{"formula": "Ti₄Ni₃Pt₃ intermetallic", "sg": "#38", "case": "1/1 SL", "xc": "EAM (force field)", "volume per atom [Å³ per atom]": 14.6}